First-principles data

CuNi2O4(110) slab in I4_1/amd by DFT-r2SCAN => γ_surf 0.98 J/m^2
arsenic monosulfide(101) slab in C2/c by r2SCAN+rVV10 => γ_surf 0.18 J/m^2
AsPd8Sn2(102) slab in P4/mmm by DFT (LDA) => γ_surf 1.66 J/m^2
zinc-blende CdTe in F-43m, (331) surface by DFT-r2SCAN (remark: may be polar) => γ_surf 0.38 J/m^2
Al3Pd2Y(10-10) slab in P6/mmm by DFT-r2SCAN => γ_surf 1.49 J/m^2
Ni2In-type barium difluoride(0001) slab by DFT-r2SCAN (remark: perhaps lowered by a distortion) => γ_surf 0.41 J/m^2; vs measured: BaF2 (phase not stated): surface energy = 0.28 J/m² (78 K)
Ge2IrNi(001) slab in P2_1/m, no spin by DFT-r2SCAN => γ_surf 1.64 J/m^2
B2Ir5Sc2Si(110) slab in P4/mbm by DFT-r2SCAN => γ_surf 2.18 J/m^2
GeNi2Sc6(110) slab in Immm, no spin by DFT-r2SCAN => γ_surf 1.30 J/m^2
Na2ZnSiS4 in I-4, (100) surface by DFT-r2SCAN => γ_surf 0.43 J/m^2
B3MoTa(131) slab in Cmcm by DFT-r2SCAN => γ_surf 2.23 J/m^2
ErNaO6Ti2(001) slab in Pmn2_1 by DFT-r2SCAN => γ_surf 1.28 J/m^2
CsTmCdSe3 in Cmcm, (011) surface by r2SCAN+rVV10 => γ_surf 0.50 J/m^2
β-lutetium orthoborate(10-17) slab by DFT-r2SCAN => γ_surf 1.20 J/m^2
Te5Ti(010) slab in Cmcm by DFT (LDA) => γ_surf 0.09 J/m^2
CaO32Pb7Ti12(010) slab in Cm by r2SCAN+rVV10 => γ_surf 1.22 J/m^2